First-principles data

A tungsten-on-tantalum substitution (W_Ta) in fergusonite TaLuO4 in C2/c was studied in r²SCAN with HSE06 band edges, where its trap level E_t − E_v (+1/0) equals 3.94 eV, its trap depth E_c − E_t (+1/0) equals 1.78 eV, its trap level E_t − E_v (0/-1) equals 4.67 eV and its trap depth E_c − E_t (0/-1) equals 1.05 eV.
Os2B3 in P63/mmc was studied in r²SCAN, where its electric field gradient V_zz at Os equals -15.7 ×10²¹ V/m², its η of the EFG at Os equals 0.00, its size of the Os NMR quadrupolar coupling C_Q equals 327 MHz and its highest nuclear quadrupole resonance frequency of osmium equals 164 MHz.
Within HSE, hydrogen in an interstitial position (H_i) in SnAg2BaSeS3 in P1 is found to have a trap level E_t − E_v (+1/-1) of 0.44 eV and a trap depth E_c − E_t (+1/-1) of 0.77 eV.
The 197Au Mössbauer spectrum of CuAu2Zn in I4/mmm was studied in r²SCAN, where its Au Mössbauer ΔE_Q equals -0.24 mm/s, its electric field gradient V_zz at Au equals -2.22 ×10²¹ V/m² and its η of the EFG at Au equals 0.00.
the copper aluminum diselenide (110)/lead selenide (110) heterojunction was studied in r²SCAN+rVV10 with HSE06 band edges (remark: this method missed its lab check), where its band offset VBM(film) − VBM(substrate) equals -0.18 eV and its band offset CBM(film) − CBM(substrate) equals 1.98 eV.
SrSe2 in C2/c was studied in r²SCAN+rVV10 shifted to the HSE06 gap, where its absorption coefficient at 589 nm from direct transitions equals 22 per μm.
Within HSE06+SOC, ZnCu2Sr2O2Se2 in I4/mmm is found to have a S_undoped(900 K) with DOS scattering of -1038 uV/K.
Within r²SCAN, the 189Os Mössbauer resonance in OsTl2O2F4 in C2/m is found to have an Os Mössbauer isomer shift with respect to the ¹⁸⁹Ir source of -0.19 mm/s, an osmium nuclear quadrupole coupling e²Qq of -33.77 mm/s, an electric field gradient V_zz at Os of -47.4 ×10²¹ V/m² and a η of the EFG at Os of 0.02.
ZnHg2F8 in P-1 was studied in r²SCAN+rVV10, where its electric field gradient V_zz at Hg equals 7.83 ×10²¹ V/m², its η of the EFG at Hg equals 0.77, its size of the Hg NMR quadrupolar coupling C_Q equals 73.3 MHz and its highest nuclear quadrupole resonance frequency of mercury equals 40.1 MHz.
Pd2Rb3O6 in R-3 was studied in HSE, where its magnitude of the largest O magnetic moment within atomic spheres equals 0.47 Bohr magnetons and its magnitude of the largest Pd magnetic moment within atomic spheres equals 0.17 Bohr magnetons.
Within r²SCAN, AuPd12Fe3 in P4/mmm is found to have an electric field gradient V_zz at Au of 3.10 ×10²¹ V/m², a η of the EFG at Au of 0.00, a size of the Au NMR quadrupolar coupling C_Q of 41.0 MHz and a highest nuclear quadrupole resonance frequency of gold of 20.5 MHz.
Within r²SCAN, SrPd(SeO3)2 in C2/c is found to have a root-mean-square displacement of Sr along one axis at 298 K of 0.105 Å, a root-mean-square displacement of Pd along one axis at 298 K of 0.096 Å, a root-mean-square displacement of Se along one axis at 298 K of 0.102 Å and a root-mean-square displacement of O along one axis at 298 K of 0.123 Å.